Calculated properties

compound & symmetry & case & expt. & theory & result \\
\hline
triclinic Cs$_2$TaO$_3$F & P1 & - & - & r2SCAN+rVV10 & volume 18 Å³/atom \\
tetragonal Na$_4$Li$_2$PbO$_5$ & I4mm & - & - & G0W0@r2SCAN (with r2SCAN's spin-orbit coupling added) & calculated least direct gap by G0W0 with spin-orbit coupling 3.75 eV; calculated excess of the least direct gap over the band gap by G0W0 with spin-orbit coupling 0.26 eV \\
orthorhombic SrCaZnBiAs & Cmc2$_1$ & - & - & DFT (r2SCAN) & net magnetic moment 0.0 μB/atom \\
tetragonal Sr$_5$Sn$_3$ & I4/mcm & - & - & r2SCAN+rVV10 & density 4.40 g/cm³; energy above competing phases 6 meV/atom; cohesive energy 3.29 eV/atom; states at Fermi level 0.23 per eV per atom \\
cubic Y$_2$MgSn & Fm$\bar{3}$m & wavelength: 633, thickness: 10 & - & DFT (PBEsol) & chroma C* 2; share of sunlight that a flat surface absorbs 44 %; transmittance of daylight through a film 10 nm thick 22 %; width of the hyperbolic range of photon energy 0.00 eV; contrast of the reflectance between polarisations at 633 nm 0 points; mean absorption of a small sphere in water from 400 to 700 nm 14.1 μm² per μm³ \\
orthorhombic K$_5$Pd$_2$As$_2$ & Cmcm & - & - & r2SCAN+rVV10, from the Fermi surface & mean plasma frequency 1.52 eV \\
monoclinic lead zirconate titanate 50/50 & Cm & - & - & hybrid DFT (HSE06) & calculated least direct gap 3.85 eV \\
rhombohedral Ba$_2$PBr & R$\bar{3}$m & - & - & r2SCAN+rVV10 & largest Brillouin figure n⁷p²/ρv 872.2 10⁻⁹ m² s/kg; change of the mean refractive index with pressure 30.17 10⁻³ per GPa; largest stress-optic coefficient 15.1 per TPa; largest acousto-optic figure of merit for longitudinal sound 48.79 10⁻¹⁵ s³/kg \\
trigonal BaCa$_2$P$_2$ & P$\bar{3}$m1 & - & - & r2SCAN, with polar phonons by Feynman's polaron & mass of the electrons' large polaron 0.823 mₑ \\
rhombohedral ordered Mg$_{0.8}$Hg$_{0.2}$O & R$\bar{3}$m & - & - & hybrid DFT (HSE06) & calculated least direct gap 3.18 eV \\
tetragonal disodium tetrachloropalladate & P4/mmm & - & - & DFT (r2SCAN) & electronic permittivity 3.01 \\
monoclinic NaLi$_2$TaO$_4$ & C2/m & - & - & DFT (r2SCAN) & formation energy -2.6 eV/atom \\
orthorhombic BaAu & Pnma & - & - & PBEsol with the coupling to phonons & Sommerfeld coefficient γ 4.14 mJ/(mol K²) \\
orthorhombic SrCaPt & Pnma & wavelength: 633, thickness: 10 & - & PBEsol, from the optical spectrum & plasma energy of the free electrons 2.42 eV \\
rutile zinc(II) fluoride & - & - & band gap 7.0 eV & hybrid DFT (HSE06) & calculated least direct gap 6.18 eV \\
rhombohedral InGeS & R$\bar{3}$m & - & - & an optimally tuned hybrid with spin-orbit coupling & calculated band gap 1.2 eV \\
orthorhombic Ba$_2$ZrO$_3$F$_2$ & Imm2 & - & - & r2SCAN+rVV10 & net magnetic moment 0.0 μB/atom \\
tetradymite-type Sb$_2$Te$_2$Se & R$\bar{3}$m & temperature: 600, doping: 20 & - & DFT (r2SCAN) & conductivity mass with 10²⁰ electrons per cm³ at 600 K 0.25 mₑ; complexity factor with 10²⁰ electrons per cm³ at 600 K 3.9; peak power factor with electrons at 600 K for 10 fs along the best axis 56.1 μW/(cm K²); ratio of the best axis's peak power factor with electrons at 600 K to the worst axis's at that doping 1.0; complexity factor with 10²⁰ holes per cm³ at 600 K 10.9; ratio of the best axis's peak power factor with holes at 600 K to the worst axis's at that doping 1.4 \\
BeGaBO4 & I-4 & - & - & a calculation of effective masses (r2SCAN on HSE06's structure, without spin-orbit coupling) & hole mass in the lightest direction 2.65 mₑ; hole mass in the heaviest direction 6.53 mₑ; holes' distance to the next band at their edge 0.81 eV; electrons' least distance to the next band, among the states near their edge 2.43 eV; holes' least distance to the next band, among the states near their edge 0.34 eV \\
CsCo2As2 & I4/mmm & double counting: fixed, kelvin: 600 & - & PBEsol+DMFT at 600 K with a fixed double counting & magnetic ions' share of the states at the poorer edge of the gap by DMFT, taken as 0 if there is no gap or a wide band sets it 0.0 % \\
1T-germanium(II) iodide & - & - & - & DFT (r2SCAN) & electronic permittivity 7.35 \\
cubic CsBaAs & F$\bar{4}$3m & - & - & r2SCAN+rVV10 & volume 44 Å³/atom \\
hexagonal barium dichloride & - & - & BaCl2 (Pnma): density 3.9 g/cm³ (given as relative density), cohesive energy 1282 kJ/mol (298 K, enthalpy of atomisation at 298.15 K) & DFT (r2SCAN) & density 3.92 g/cm³; energy above competing phases 7 meV/atom; cohesive energy 4.49 eV/atom \\
cubic Rb$_2$SBr$_6$ & Fm$\bar{3}$m & - & - & r2SCAN with spin-orbit coupling & valley splitting of the valence edge in r2SCAN 0.000 meV \\